Na<sub>4</sub>KSbO<sub>5</sub> in C2/m
functional: DFT-r2SCAN
V<sub>zz</sub> at the K nucleus: -9.04 ×10²¹ V/m²
η of the EFG at K: 0.91
K NQCC (absolute value): 13.2 MHz
max. NQR freq. (K): 7.44 MHz
V<sub>zz</sub> at the Sb nucleus: 25.9 ×10²¹ V/m²
η of the EFG at Sb: 0.08

copper(I) hexafluoroarsenate in P-31c
functional: r²SCAN + spin-orbit coupling
energy separation of the spin-split valence bands: 0.00 meV
valence-band spin-splitting strength α<sub>v</sub>: 0.00 eV Å
conduction-band spin splitting Δ<sub>c</sub>: 0.00 meV
conduction band spin splitting parameter α<sub>c</sub>: 0.00 eV Å

PtCa<sub>3</sub>Sr in Cmmm
functional: DFT-r2SCAN
interband contribution to ε<sub>2</sub> at 3 eV: 3.5
interband contribution to ε<sub>2</sub> at 5 eV: 2.5

Y<sub>2</sub>La<sub>2</sub>O in P4/mmm
functional: r²SCAN+rVV10
B<sub>0</sub>: 56 GPa

Cd<sub>2</sub>Cs<sub>3</sub>F<sub>7</sub> in I4/mmm
functional: DFT-r2SCAN
G-modulus: 18.2 GPa
Young modulus: 48.4 GPa
ν: 0.33
ρ: 5.29 g/cc
hydrostatic bulk modulus: 46.4 GPa
A<sub>U</sub>: 0.88

OsLuSr<sub>2</sub>O<sub>6</sub> in P2<sub>1</sub>/c
functional: DFT-r2SCAN
energy above the convex hull: 0.0 meV per atom
cohesive energy: 6.07 eV atom⁻¹
ρ: 7.86 g/cc
SOC-corrected formation energy: -2.766 eV atom⁻¹

Pt<sub>3</sub>VLa<sub>2</sub>Si<sub>4</sub> in P-4m2
functional: DFT-r2SCAN
resistivity–mean free path product along the worst axis: 265 ×10⁻¹⁶ Ω m²

C17H15NO2S in P-1
functional: r²SCAN+rVV10
effective mass of electrons at an angle of 8° to the crystallographic a axis: 2.5 m₀
conduction-band effective mass at 10° from the c axis: 4.4 m₀

Sr2CdZn4Sn3 in P-4m2
functional: DFT-r2SCAN
n(Sn 5p) per atom summed over filled states: 4.0
mean energy of the filled tin 5p states measured from the Fermi level: -2.66 eV

ZnAu<sub>6</sub>AgSr<sub>2</sub> in C2/m
functional: DFT-r2SCAN
reflectance trough wavelength: 740 nm
reflectance at the dip: 58 %

NaCl-type gadolinium bismuthide
functional: r²SCAN+rVV10
N(E<sub>F</sub>) with SOC: 0.17 per eV per atom

GaCuCoSc in F-43m
functional: r²SCAN + spin-orbit coupling
Co orbital magnetic moment (spin quantization axis along c): 0.059 μ_B
Cu orbital magnetic moment (spin quantization axis along c): 0.003 μ_B
cobalt orbital moment m<sub>orb</sub> for S ∥ a: 0.060 μ_B
copper orbital moment m<sub>orb</sub> for S ∥ a: 0.000 μ_B